Calculated properties

HF + GeHF(GeH<sub>3</sub>)<sub>2</sub> → GeHF<sub>2</sub>(GeH<sub>3</sub>) + GeH<sub>4</sub> (in water), 1 mol dm⁻³ in pure water, undissociated forms, no explicit solvent by DLPNO-CCSD(T)/CBS//B3LYP-D4 plus ωB97M-V/SMD solvation (remark: checked against only a few measurements; the continuum hydrates HF too weakly) -> ΔG<sub>rxn</sub> at 25 °C -32.8 kJ mol⁻¹
H<sub>3</sub>PO<sub>4</sub> + Si(OH)<sub>3</sub>(NHSiF<sub>3</sub>) reaction leading to SiF<sub>3</sub>(NH<sub>2</sub>) + Si(OH)<sub>3</sub>(OP(O)(OH)<sub>2</sub>) in an aqueous medium, 1 mol dm⁻³ in pure water, undissociated forms, no explicit solvent by ωB97M-V/C-PCM//B3LYP-D4 (remark: checked against only a few measurements) -> ΔG<sub>rxn</sub> at 25 °C -41.9 kJ mol⁻¹
H<sub>2</sub>O<sub>2</sub>(aq) + Ga(OH)<sub>2</sub>(NHGa(OH)<sub>2</sub>(H<sub>2</sub>O))(H<sub>2</sub>O)(aq) → Ga(OH)<sub>2</sub>(OOH)(H<sub>2</sub>O)(aq) + Ga(OH)<sub>2</sub>(NH<sub>2</sub>)(H<sub>2</sub>O)(aq), 1 mol dm⁻³ in pure water, undissociated forms, no explicit solvent by ωB97M-V/C-PCM//B3LYP-D4 (remark: checked against only a few measurements) -> ΔG<sub>rxn</sub> at 25 °C 6.5 kJ mol⁻¹
reaction between H₂O and Nb(O)(OH)₂(ONb(O)(OH)₂) in water yielding two equivalents of Nb(O)(OH)₃, undissociated molecules at 1 mol/L in pure water, no explicit solvent by ωB97M-V/SMD//B3LYP-D4 (remark: checked against only a few measurements) -> ΔG<sub>rxn</sub> at 25 °C 4.1 kJ mol⁻¹, electronic energy difference ΔE<sub>el</sub> (products minus reactants) 26.4 kJ mol⁻¹
CH<sub>3</sub>C(O)OOH + GeHF<sub>2</sub>(GeH<sub>3</sub>) → CH<sub>3</sub>COOH + GeF<sub>2</sub>(OH)(GeH<sub>3</sub>) (in water), 1 mol dm⁻³ in pure water, undissociated forms, no explicit solvent by r2SCAN-D4/SMD//B3LYP-D4 (remark: checked against only a few measurements) -> ΔG<sub>rxn</sub> at 25 °C -378.7 kJ mol⁻¹
the aqueous reaction CH3C(O)OOH + SiH(OSiH3)3 → CH3COOH + Si(OH)(OSiH3)3, undissociated molecules at 1 mol/L in pure water, no explicit solvent by DLPNO-CCSD(T)/CBS//B3LYP-D4 plus ωB97M-V/SMD solvation (remark: checked against only a few measurements) -> ΔG<sub>rxn</sub> at 25 °C -455.3 kJ mol⁻¹
the aqueous reaction HCl + Sn(OH)3(OIn(OH)2(H2O)) → In(OH)3(H2O) + SnCl(OH)3, undissociated molecules at 1 mol/L in pure water, no explicit solvent by DLPNO-CCSD(T)/CBS//B3LYP-D4 plus ωB97M-V/SMD solvation (remark: checked against only a few measurements) -> ΔG<sub>rxn</sub> at 25 °C -50.6 kJ mol⁻¹
SiF(SiH<sub>3</sub>)<sub>3</sub> + NH<sub>3</sub> → HF + Si(NH<sub>2</sub>)(SiH<sub>3</sub>)<sub>3</sub> (in water), 1 mol dm⁻³ in pure water, undissociated forms, no explicit solvent by r2SCAN-D4/SMD//B3LYP-D4 (remark: checked against only a few measurements; the continuum hydrates HF too weakly) -> ΔG<sub>rxn</sub> at 25 °C 68.8 kJ mol⁻¹
the aqueous reaction NH2OH + Al(OH)2(NHAl(OH)2(H2O))(H2O) → Al(OH)2(ONH2)(H2O) + Al(OH)2(NH2)(H2O), undissociated molecules at 1 mol/L in pure water, no explicit solvent by ωB97M-V/SMD//B3LYP-D4 (remark: checked against only a few measurements) -> ΔG<sub>rxn</sub> at 25 °C -58.2 kJ mol⁻¹, electronic energy difference ΔE<sub>el</sub> (products minus reactants) -56.1 kJ mol⁻¹
HF + Si(OH)<sub>2</sub>(NHSiH<sub>3</sub>)<sub>2</sub> → SiH<sub>3</sub>(NH<sub>2</sub>) + SiF(OH)<sub>2</sub>(NHSiH<sub>3</sub>) (in water), 1 mol dm⁻³ in pure water, undissociated forms, no explicit solvent by r2SCAN-D4/SMD//B3LYP-D4 (remark: checked against only a few measurements; the continuum hydrates HF too weakly) -> ΔG<sub>rxn</sub> at 25 °C -76.9 kJ mol⁻¹
HF + SiH<sub>2</sub>(SiH<sub>3</sub>)<sub>2</sub> → SiH<sub>2</sub>F(SiH<sub>3</sub>) + SiH<sub>4</sub> (in water), 1 mol dm⁻³ in pure water, undissociated forms, no explicit solvent by DLPNO-CCSD(T)/CBS//B3LYP-D4 plus ωB97M-V/SMD solvation (remark: checked against only a few measurements; the continuum hydrates HF too weakly) -> ΔG<sub>rxn</sub> at 25 °C -98.3 kJ mol⁻¹
aqueous reaction H2O + H6O5Si3 (SMILES O[Si]1(O)O[SiH2]O[SiH2]O1) → Si(OH)3(OSiH2OSiH2OH), 1 mol dm⁻³ in pure water, undissociated forms, no explicit solvent by DLPNO-CCSD(T)/CBS//B3LYP-D4 plus ωB97M-V/SMD solvation (remark: checked against only a few measurements) -> ΔG<sub>rxn</sub> at 25 °C 15.5 kJ mol⁻¹
aqueous reaction H10N6Si4 (SMILES N1[SiH]2N[SiH]3N[SiH]1N[SiH](N2)N3) + H3PO4 → H13N6O4PSi4 (SMILES N[SiH]1N[SiH]2N[SiH](N1)N[SiH](OP(=O)(O)O)N2), 1 mol dm⁻³ in pure water, undissociated forms, no explicit solvent by LC-ωPBE-D3(BJ)/SMD//B3LYP-D4 (remark: checked against only a few measurements) -> ΔG<sub>rxn</sub> at 25 °C -140.5 kJ mol⁻¹
the aqueous reaction H3PO4 + Te(GeH3)(GeH2OH) → P(O)(OH)2(OGeH2OH) + TeH(GeH3), undissociated molecules at 1 mol/L in pure water, no explicit solvent by DLPNO-CCSD(T)/CBS//B3LYP-D4 plus ωB97M-V/SMD solvation (remark: checked against only a few measurements) -> ΔG<sub>rxn</sub> at 25 °C 15.6 kJ mol⁻¹
Si(NH<sub>2</sub>)<sub>3</sub>(CH<sub>2</sub>SiH<sub>3</sub>) + H<sub>2</sub>O → SiH<sub>3</sub>(CH<sub>3</sub>) + Si(OH)(NH<sub>2</sub>)<sub>3</sub> (in water), 1 mol dm⁻³ in pure water, undissociated forms, no explicit solvent by PBE0-D3(BJ)/SMD//B3LYP-D4 (remark: checked against only a few measurements) -> ΔG<sub>rxn</sub> at 25 °C -94.9 kJ mol⁻¹
aqueous reaction H2O + Si(OH)3(OSiF(OSi(OH)3)2) → Si(OH)4 + Si(OH)3(OSiF(OH)(OSi(OH)3)), 1 mol dm⁻³ in pure water, undissociated forms, no explicit solvent by LC-ωPBE-D3(BJ)/SMD//B3LYP-D4 (remark: checked against only a few measurements) -> ΔG<sub>rxn</sub> at 25 °C 10.5 kJ mol⁻¹